Computed values

Formula, System, Theory, Remark, Energy relative to the bulk monoclinic (P21/c) phase and free H2O at 0 K [meV per cation]
"slab model of the orthorhombic Pbcn Hf0.5Zr0.5O2 (111) surface (free-standing, 5 cation layers)", "Miller indices referred to a 4.9 × 5.7 × 5.2 Å cell, alternating Hf and Zr planes, 2 H2O adsorbed per 48 Å² cell on each surface", PBEsol on r2SCAN+rVV10 geometries, not checked against measurements; it may have no barrier to the lower form; only metastable, 192.0